DFT results

* trigonal C4HfSiTi2 in P3m1: DFT-r2SCAN (remark: doubtful) static k value 22.5